* tetragonal ordered Hf₀.₅Zr₁.₅Au₃In₃ (#121), -0.8% (001) biaxial strain: r²SCAN (remark: doubtful) E_strain 1.335 meV/atom
* CuAu-ordered Al₀.₅Ga₀.₅As (#115), (110)-plane biaxial strain: +3%, cell clamped out of plane: PBE+D3 E_strain 18.52 meV/atom, average in-plane stress (tensile positive) 4.031 GPa